First-principles data

Calculations on Ir1 Na1 O6 Sr3 (011̄2) in No. 167 with r2SCAN yield a surface energy of 1.1 J/m2.

With r2SCAN, we obtain for K1 O6 Ta1 W1 in No. 46 a formation energy of -2.7 eV/atom.

With HSE06, we obtain for antifluorite Mg2Ge in Fm-3m a net magnetic moment of 0.0 μB/atom.

With r2SCAN, we obtain for As4 Ba3 Cu4 (101̄) in No. 12 a work function of 2.3 eV.